Calculated properties

| crystal | symmetry | method | result |
|---|---|---|---|
| orthorhombic LaY5Ag6 | #65 | r²SCAN | occupation n_4d per Ag atom 9.7; EF-referenced center of mass of the occupied Ag 4d partial DOS -5.20 eV |
| La2PdZn3Al4 | P-4m2 | r²SCAN | occupation n_5d per La atom 2.4; EF-referenced center of mass of the occupied La 5d partial DOS -2.02 eV; occupation n_4f per La atom 0.1; EF-referenced center of mass of the occupied La 4f partial DOS -1.59 eV; occupation n_4d per Pd atom 9.3; EF-referenced center of mass of the occupied Pd 4d partial DOS -3.40 eV |
| orthorhombic K3Sm(BO3)2 | #62 | r²SCAN | occupation n_3p per K atom 6.0; occupied K 3p band centre relative to the VBM -12.40 eV; occupation n_5d per Sm atom 1.2; occupied Sm 5d band centre relative to the VBM -3.04 eV; occupation n_2p per B atom 1.1; occupied B 2p band centre relative to the VBM -4.11 eV |
| triclinic Fe5W(PO4)6 | #1 | r²SCAN+U | occupation n_3d per Fe atom 5.8; occupied Fe 3d band centre relative to the VBM -5.42 eV; occupation n_5d per W atom 3.3; occupied W 5d band centre relative to the VBM -5.50 eV; occupation n_3p per P atom 1.0; occupied P 3p band centre relative to the VBM -6.45 eV |
| orthorhombic Ta2NiTe5 | #63 | r²SCAN+rVV10 | occupation n_5p per Te atom 4.2; EF-referenced center of mass of the occupied Te 5p partial DOS -3.24 eV |
| trigonal LaMgIrO6 | #149 | r²SCAN | occupation n_2p per O atom 4.8; EF-referenced center of mass of the occupied O 2p partial DOS -2.75 eV |
| hexagonal La10Ga3As3 | #189 | r²SCAN | occupation n_5d per La atom 2.1; EF-referenced center of mass of the occupied La 5d partial DOS -1.51 eV; occupation n_4f per La atom 0.1; EF-referenced center of mass of the occupied La 4f partial DOS -1.17 eV; occupation n_4s per Ga atom 1.2; EF-referenced center of mass of the occupied Ga 4s partial DOS -5.65 eV |
| monoclinic Ag3In | #12 | r²SCAN | occupation n_4d per Ag atom 9.8; EF-referenced center of mass of the occupied Ag 4d partial DOS -5.06 eV; occupation n_5s per In atom 1.3; EF-referenced center of mass of the occupied In 5s partial DOS -6.05 eV; occupation n_5p per In atom 2.6; EF-referenced center of mass of the occupied In 5p partial DOS -3.48 eV |
| RhCu2Zn5 | I4/mmm | r²SCAN | occupation n_4d per Rh atom 8.9; EF-referenced center of mass of the occupied Rh 4d partial DOS -2.58 eV; occupation n_3d per Cu atom 9.8; EF-referenced center of mass of the occupied Cu 3d partial DOS -3.48 eV; occupation n_3d per Zn atom 10; EF-referenced center of mass of the occupied Zn 3d partial DOS -7.79 eV |
| monoclinic CdSb2F8 | #12 | r²SCAN+rVV10 | occupation n_2p per F atom 5.6; occupied F 2p band centre relative to the VBM -3.41 eV |
| monoclinic MgAs2Se4 | #12 | r²SCAN | occupation n_4s per As atom 2.0; occupied As 4s band centre relative to the VBM -10.06 eV; occupation n_4p per As atom 2.7; occupation n_4p per Se atom 4.6; occupied Se 4p band centre relative to the VBM -2.60 eV |
| orthorhombic LaSeCl | #62 | r²SCAN+rVV10 | occupation n_5d per La atom 1.6; occupation n_4f per La atom 0.2; occupied La 4f band centre relative to the VBM -1.83 eV; occupation n_4p per Se atom 4.7; occupied Se 4p band centre relative to the VBM -1.41 eV; occupation n_3p per Cl atom 5.4 |